Simulation summary

When Cs3Fe2F9 (space group P63/mmc, #194) is calculated with r2SCAN+U (on a learned potential's structures, which DFT didn't relax again where its forces were small, with any size correction from that potential's own relaxations), the diffusion barrier of fluorine vacancies along the easiest route is 0.479 eV.